With HSE06, we obtain for Hf interstitial defect in the vicinity of the monoclinic HfO₂(001)/a-SiO₂ interface (depth of 1.1 Å in amorphous SiO₂ from interface 2, 5 O neighbor(s) in charge state +4, 6 O neighbor(s) in charge state -2) (remark: one site in one model; shallow levels aren't counted; includes a wider rearrangement of the stack; the defect moves or rebonds away from this site) an equilibrium defect charge state for E_F at the monoclinic HfO₂ VBM of 4 e and a charge state of lowest formation energy, Fermi level at the CBM of monoclinic HfO₂ of -2 e.